With CAM-B3LYP, we obtain for Y3BiC6N12 (R3) (remark: doubtful: it includes the strain energy of another functional's geometry) a ΔH_mix relative to Y2C3N6 (R-3c) and Bi2C3N6 (R-3c) of -0.262 meV/atom.